Computed values

CrV3O6 (space group R3) by BLYP -> density of states within about 0.2 eV of the Fermi energy 1.063 states/eV per atom, near-E_F spin polarization 14.02 %, largest atomic spin magnetic moment 2.535 Bohr magnetons